At the r2SCAN level, calcium niobium nitride (CaNb₂N₄) (Cmcm, orthorhombic) shows an E_form of -1.25 eV per atom.
At the r²SCAN shifted to the HSE06 gap level, CsTlZnF4 (P21/m) shows a refractive index n for 589 nm light polarised at 4° to the c axis of 1.66, a refractive index at 589 nm nearly normal to the bc plane of 1.69 and a refractive index n along [010] at λ = 589 nm of 1.71.
According to r²SCAN+U, LaNiB3O7 (Cmme) has a ΔE to next VB (same spin) of 0.33 eV.
According to r2SCAN, Mn2Rh9Pd (P4/mmm) has a bulk modulus K of 227 GPa.
According to r2SCAN, barium yttrium molybdenum oxide (Ba₃Y₂MoO₉) (C2/c, monoclinic) has a cell volume per atom of 15.4 Å^3/atom.
At the r²SCAN+rVV10 level, LaYBiAs (R3m) shows an intraband plasma frequency of 1.69 eV, an rms band velocity at the Fermi level of 5.35 ×10⁵ m/s, a product of electrical resistivity ρ and carrier mean free path λ of 93.8 ×10⁻¹⁶ Ω m², a lowest plasma frequency ωp of 1.61 eV, a ħω_p (max) of 1.72 eV and a resistivity–mean free path product along the best axis of 91.0 ×10⁻¹⁶ Ω m².
According to r2SCAN, MnNi5Zn2 (I4/mmm) has a rigidity modulus of 76.9 GPa, a modulus of elasticity in tension of 201 GPa, a Poisson ratio (ν) of 0.31, a calculated density of 8.72 g/cm3, a bulk modulus of elasticity of 174 GPa and an elastic anisotropy (universal index) of 2.0.
According to r2SCAN, CoCeGeH (P4/nmm, tetragonal) has a magnitude of the Ge quadrupole coupling constant of 20.6 MHz, a highest Ge NQR frequency of 3.42 MHz, a zz component of the H electric-field-gradient tensor in its principal axis system of -0.07 ×10²¹ V/m², a H-site field-gradient asymmetry parameter of 0.27, a magnitude of the H quadrupole coupling constant of 0.0047 MHz and a highest H NQR frequency of 0.0039 MHz.
According to r²SCAN+U, chromium tungsten oxide (CrWO₄) (P2₁/c, monoclinic) has a Cr 3d orbital occupancy per atom of 4.0, a centroid of the occupied Cr 3d PDOS (E_VBM = 0) of -2.81 eV, a W 5d orbital occupancy per atom of 3.2, a centroid of the occupied W 5d PDOS (E_VBM = 0) of -4.99 eV, an O 2p orbital occupancy per atom of 4.9 and a centroid of the occupied O 2p PDOS (E_VBM = 0) of -4.47 eV.
According to r²SCAN+rVV10, strontium calcium sulfide (Sr₃CaS₄) (Cmmm, orthorhombic) has a bulk modulus K of 56 GPa.
According to r2SCAN, La2Rh5InB2 (P4/mbm) has a cell volume per atom of 15.8 Å^3/atom.
According to HSE06, Ca₅(AsO₄)₃F (calcium arsenate fluoride) (P1̄, triclinic) has a theoretical VBM–CBM gap of 6.23 eV.